| Compound | Space group | Case | Functional | Remark | Result |
|---|---|---|---|---|---|
| amorphous Si2N2O with 1.7 NH2, 3.4 OH and 3.4 NH per nm² | - | etch step (*N)(*O)2SiF + HCl(g) → (*N)(*O)SiClF + *OH (HCl breaking the Si-O back bond), at the Si that starts bonded to F at 1.59, O at 1.62, O at 1.62 and N at 1.70 Å, whose 1.62 Å bond breaks, 1.18 nm² cell | RPBE//r2SCAN+rVV10 | not checked against measurements; a proton is already shared or passed in the adsorbed state; one patch of a glass that a learned potential made; one site of one small amorphous model; the surface is metastable, as it has a lower form | reactant adsorption energy (negative if bound) -0.32 eV |
| α-Al2O3 | R-3c, no. 167 | C_O center, total magnetic moment 0 μB for q = +6 and 1 μB for q = +5, metastable configuration at q = +5 | DD-r2SCAN | it has rearranged away from the named sites; one charge is never the lowest (negative U); the same atoms are lower as another defect; an unsure charge correction | transition level ε(6+/5+) measured from the VBM 3.71 eV; transition level ε(6+/5+) measured down from the CBM 6.44 eV |